DFT results

When Sb2RuCoO6 (P4mm) (at 1 GPa) is calculated with LDA+U, the calculated bandgap is 0.00 eV. When Ag2AuCo (Pmm2) is calculated with GGA-PBE, the calculated bandgap is 0.00 eV. We ran revPBE on FeCaO2 (P4/mmm) and found that its calculated bandgap is 0.00 eV. When a nanosheet of molybdenum disulfide (-1.6% biaxial strain in its plane) is calculated with HSE06 hybrid DFT, the calculated bandgap is 2.48 eV.